First-principles data

| compound | space group | system | method | average volume per atom [Å^3/atom] |
|---|---|---|---|---|
| Rb2CdO2 | Ibam | - | SevenNet-0 (machine-learned potential) | 22.3 |
| BeInAlSe2S2 | C2 | - | DFT-r2SCAN | 22.6 |
| GaBAs2 | R3m | P = 7.5 GPa | MACE-MPA-0 (machine-learned potential) | 17.2 |
| MgCdSn2P4 | I-4 | - | DFT (LDA) | 24.2 |
| CaNi2GaSi | I4mm | - | rMS-RPBEl | 16.2 |
| Ta3Pd2 | I4/mmm | +2% biaxial strain in the (001) plane | r2SCAN+SOC | 17.0 |
| SiGe7 | R3 | - | DFT-HSE06 | 20.7 |
| Sr2AuO4 | I4/mmm | - | DFT-PBEsol | 14.6 |